Simulation summary

Ge6Si5Sn in P3m1, No. 156 by r2SCAN meta-GGA (remark: doubtful: the gap is so narrow that the bands may be crossed or inverted) -> computed direct band gap 0.175 eV